Task: estimate the r2SCAN result for WRuO₄ (space group Cmmm).
Answer: E_form -1.69 eV atom⁻¹

Q: What does PBE+D3(BJ) give for Cs₂CdHgBr₆ (space group Fm3̄m)?
A: The E_form is -1.37 eV atom⁻¹.